Calculated properties

r²SCAN+rVV10 shifted to the HSE06 gap predicts that ZnSmCsTe3 (space group Cmcm, No. 63) has a refractive index at long wavelengths of 2.54, an electronic permittivity of 6.47, a refractive index at 589 nm of 2.88, a birefringence at long wavelengths of 0.173, a birefringence at 589 nm of 0.407 and an onset of direct absorption at 1 per μm of 2.18 eV.
r²SCAN+rVV10 shifted to the HSE06 gap predicts that KPaP2 (space group R-3m) has a refractive index at long wavelengths of 2.99, an electronic permittivity of 8.91, a refractive index at 589 nm of 3.97, a birefringence at long wavelengths of 0.672, a birefringence at 589 nm of 1.414 and an onset of direct absorption at 1 per μm of 2.17 eV.
r²SCAN shifted to the HSE06 gap+SOC predicts that FrICl6 (space group R-3m, No. 166) has a refractive index at long wavelengths of 2.21, an electronic permittivity of 4.90, a refractive index at 589 nm of 2.51, a birefringence at long wavelengths of 0.057, a birefringence at 589 nm of 0.073 and an onset of direct absorption at 1 per μm of 2.48 eV.
r²SCAN+rVV10 shifted to the HSE06 gap predicts that ReCs2I2Br4 (space group I4/mmm, No. 139) has a refractive index at long wavelengths of 2.06, an electronic permittivity of 4.25, a refractive index at 589 nm of 2.20, a birefringence at long wavelengths of 0.113, a birefringence at 589 nm of 0.175 and an onset of direct absorption at 1 per μm of 2.80 eV.